amorphous In2O3, O atom (bonded to 4 In at 2.08 to 2.25 Å), defect-free, quenched sample 4
functional: LAK on r2SCAN geometries
remark: such values missed their lab check; a learned potential made the glass
C_Q (e²qQ/h) of ¹⁷O: -2.33 MHz

low-density a-InGaZnO4 (ρ = 4.75 g/cm³), O atom (bonded to 1 In, 1 Ga and 2 Zn; 3.44 Å from the defect) at an O vacancy holding one H (charge +1; as H on metal; the missing O was bonded to 2 In and 1 Ga; nearest metals Ga at 1.9 Å, In at 2.4 Å, In at 2.9 Å, Zn at 3.3 Å and Zn at 4.0 Å)
functional: r2SCAN meta-GGA
remark: such values missed their lab check; a learned potential made the glass
C_Q (e²qQ/h) of ¹⁷O: -1.68 MHz
ηQ: 0.47